{"formula": "diamond-cubic Ge", "case": "C(Ge)-v(Ge) pair, at the measured lattice, charge -2, spin 1, about Cs symmetry, nucleus: Ge with 4 Ge at 2.46 to 2.51 Å, 4.92 Å from the atom with the most spin, mean of 2 alike", "xc": "PBEsol on HSE06 geometries", "remark": "the isotropic part lacks core polarization", "a_iso(⁷³Ge) [MHz]": -3.46, "anisotropic ⁷³Ge hyperfine coupling constant b (A∥ = a + 2b) [MHz]": -0.51}
{"formula": "zinc-blende Si₀.₅Ge₀.₅", "case": "Mn(Si) defect, an ordered alloy, charge +1, spin 1, about Td symmetry, nucleus: Ge with 3 Si at 2.39 Å and 1 Mn at 2.51 Å, 2.51 Å from the atom with the most spin, mean of 4 alike", "xc": "DD-PBE0 on HSE06 geometries", "remark": "may be spin-contaminated; the isotropic part lacks core polarization", "a_iso(⁷³Ge) [MHz]": 14.0, "anisotropic ⁷³Ge hyperfine coupling constant b (A∥ = a + 2b) [MHz]": 4.57}
{"formula": "argutite (GeO₂)", "case": "Y(Ge) defect, charge +1, spin 1, about C2v symmetry, nucleus: Ge with 6 O at 1.79 to 1.94 Å, 1.94 Å from the atom with the most spin, mean of 2 alike", "xc": "HSE06 hybrid DFT", "remark": "the isotropic part lacks core polarization", "a_iso(⁷³Ge) [MHz]": 3.76, "anisotropic ⁷³Ge hyperfine coupling constant b (A∥ = a + 2b) [MHz]": 0.12}